First-principles data

Crystal & Space group & Theory & Electron DOS mass m$_{de}$ [m_0] & CB effective density of states at 300 K [cm⁻³] & Energy separation to the next conduction band of the same spin [eV] & Valence-band hole effective mass [m_0] & Hole density-of-states effective mass [m_0] & N$_{V}$ (300 K) [cm⁻³] \\
\hline
Mn$_{3}$O$_{6}$Zn & P2$_{1}$/c, No. 14 & r2SCAN+U & 5.5 & 3.2e+20 & 0.11 & 5.4 & 12 & 1e+21 \\
F$_{2}$MgMnO$_{8}$P$_{2}$V & P-1, No. 2 & r2SCAN+U & 18 & 2e+21 & 0.09 & 1.9 & 3.6 & 1.7e+20 \\